| Compound | Space group | Case | Theory | Result |
|---|---|---|---|---|
| orthorhombic In5As3S3 | Pmm2, #25 | - | HSEsol | calculated least direct gap 0.97 eV; calculated band gap with spin-orbit coupling 0.95 eV; density 4.86 g/cm³; energy above competing phases 45 meV/atom |
| tetragonal Li2BeGeSe4 | I-4, #82 | - | r²SCAN | formation energy -0.93 eV/atom |
| MAX-phase Hf2SnN | - | - | r²SCAN | mean ε2 of the transitions between bands from 800 to 2500 nm 32.3; mean absorption of a small sphere in water from 700 to 1350 nm 5.3 μm² per μm³; mean absorption of a small sphere in water from 400 to 700 nm 13.9 μm² per μm³ |
| orthorhombic TiS5 | Cmcm, #63 | - | r2SCAN+D4 | density 2.82 g/cm³; energy above competing phases 105 meV/atom; states at Fermi level 0.00 per eV per atom |
| rhombohedral Ba5OS4 | R-3m, #166 | temperature: 900, bands: hse06, carriers: electrons, doping: 19 | phonons at Γ and the response to a field (r2SCAN) | static permittivity, as AMSET was given it 42.6; polar phonon's effective energy 29 meV |
| tetragonal SrTi4O9 | P4/n, #85 | temperature: 300 | HSE | lattice thermal conductivity in its best direction at 300 K by the Boltzmann equation in HSE06 6.64 W/(m K); mean lattice thermal conductivity with one isotope of each element at 300 K by the Boltzmann equation in HSE06 5.36 W/(m K); share of the heat-carrying phonons' scattering that is by four-phonon collisions at 300 K by the Boltzmann equation in HSE06 5.8 %; free path beyond which half of the heat is carried at 300 K by the Boltzmann equation in HSE06 37.8 nm; lattice thermal conductivity along a at 300 K by the Boltzmann equation in HSE06 6.64 W/(m K); lattice thermal conductivity along b at 300 K by the Boltzmann equation in HSE06 6.64 W/(m K) |
| orthorhombic BaGd2O4 | Pnma, #62 | - | r²SCAN | bulk modulus 117 GPa |
| orthorhombic LaAgO3 | Pnma, #62 | - | r²SCAN | formation energy -1.94 eV/atom |
| orthorhombic Cs3AuGe4(010) | Pmmn, #59 | - | r²SCAN | ionization energy 1.07 eV |
| monoclinic Ag2In2TeS3 | C2, #5 | - | r²SCAN | shear modulus 15 GPa; Young's modulus 40 GPa |
| orthorhombic MgSO3 (magnesium sulfite) | Pnma, #62 | - | r²SCAN | net magnetic moment 0.00 μB/atom |
| orthorhombic K2SnSb | Pbcm, #57 | wavelength: 633, thickness: 10 | r²SCAN | redness a* -2; yellowness b* -1; chroma C* 2; share of sunlight that a flat surface absorbs 63 %; transmittance of daylight through a film 10 nm thick 38 %; width of the hyperbolic range of photon energy 0.66 eV |